compound; symmetry; method; calculated band gap [eV]
orthorhombic AsTeCl; Amm2; DFT-HSE06; 1.44